Simulation summary

Within HSE06@PBE, a sheet of LiBiBr4 in C2/m (1 layer) is found to have a calculated Eg^dir of 3.584 eV.
Experimentally, PbSe (rocksalt, Fm-3m) has a smallest direct gap of 0.29 eV (300 K, direct). PbSe in Cmcm was studied in GLLB-SC, where its calculated Eg^dir equals 1.641 eV.